cubic BiPb₃₁Se₃₂ (Pm3̄m) was studied in r2SCAN+rVV10, where its volume per atom equals 29 Å3/atom. Within r2SCAN+rVV10, orthorhombic PbRh₂Gd₂ (Immm) is found to have a volume per atom of 22 Å3/atom. Within r2SCAN+rVV10, monoclinic NpHg₂O₄ (C2/c) is found to have a volume per atom of 17 Å3/atom. monoclinic SnCdAg₂Se₂S₂ (C2) was studied in HSEsol, where its volume per atom equals 25 Å3/atom. Within DFT-r2SCAN, tetragonal GaIr₂CaGe (P4/nmm) is found to have a volume per atom of 18 Å3/atom. cubic In₂Zr₃N (P4₁32) was studied in DFT-r2SCAN, where its volume per atom equals 18 Å3/atom. Mo3Zn2N (P4132) was studied in revTPSS, where its volume per atom equals 13 Å3/atom. MgNbN2 (P63/mmc) was studied in DFT-r2SCAN, where its volume per atom equals 10 Å3/atom.